Ru(10-10) with 1.1 O/nm² on the terrace, etch step *RuO2 + *O → RuO3(g) (the Ru is an adatom, and takes O from the terrace), surface unit cell of 0.92 nm² / r2SCAN+rVV10 (remark: its electronic state is in doubt; r2SCAN+rVV10's magnetism here may be an artefact; the saddle may be that of another motion) / net Bader charge on the reacting O atom at the saddle point -0.85 e
hydroxyl-covered β-Ga2O3(010) surface bearing 5.8 terminal and 5.8 bridging OH groups nm⁻², reaction O-H* + ZrCp(NMe2)3 → O-Zr(C5H5)(NMe2)2* + HNMe2 (first ligand exchange), surface cell area 1.37 nm² / r2SCAN+rVV10 / q_Bader of the reacting O atom at the TS -1.32 e / q_Bader of the reacting H atom at the TS 0.58 e / q_Bader of the reacting Zr atom at the TS 2.33 e / q_Bader of the reacting N atom at the TS -1.23 e
OH-covered a-SiO2 with 4.1 OH sites per nm², reaction O-H* + Si2Cl6 → O-SiCl3* + SiHCl3 (first ligand exchange; SiCl3 = trichlorosilyl), 1.45 nm² surface cell / r2SCAN+rVV10 (remark: one patch of a glass that a learned potential made; charges from the smooth valence density) / QTAIM charge on the reacting O atom at the transition state -1.56 e / QTAIM charge on the reacting H atom at the transition state 0.57 e